First-principles data

- GaSb (F-43m), recoiling Ga atom, bonded to 4 Sb, 144-atom cell at 0 K, kicked along [0.27 -0.77 1], 48° from pointing at a bonded neighbour, on a line that passes 1.1 Å from the Ga atom 4.2 Å ahead: r2SCAN molecular dynamics (remark: not checked against measurements) E_stored (relaxed defects, E_PKA = 7.57 eV) 4.08 eV, E_stored (relaxed defects, E_PKA = 8.29 eV) 4.08 eV
- AlAs (F-43m, no. 216), arsenic recoil atom, struck atom bonded to 4 Al, 144 atoms per cell, 0 K, momentum transfer along [-0.2 -1 -0.57], 29° off the direction to a bonded atom, Al lying 2.1 Å downrange at a lateral offset of 1.2 Å: r2SCAN molecular dynamics (remark: not checked against measurements) E_stored (relaxed defects, E_PKA = 29.7 eV) 11.26 eV
- BN, boron recoil atom, h-BN structure, bonded to 3 N, 192-atom cell, 0 K, r2SCAN+rVV10 lattice parameters, PKA direction [-0.54 -0.46 1 0.4] in four-index notation, 43° off-bond, 0.8 Å impact parameter on the B atom 5.0 Å ahead, individual trajectory, recoil energy 32.6 eV: HSE06 on r2SCAN geometries (remark: not checked against measurements; run without spin, though a magnetic state lies lower) stored energy of the relaxed damage 15.19 eV
- GaN (P63mc), recoiling N atom, wurtzite structure, bonded to 4 Ga, 192-atom cell at 0 K, kicked along [-0.79 -0.21 1 -0.34], 40° from pointing at a bonded neighbour, on a line that passes 1.2 Å from the Ga atom 1.5 Å ahead, one trajectory after a recoil of 42.8 eV: r2SCAN (remark: not checked against measurements) stored energy of the relaxed damage 8.05 eV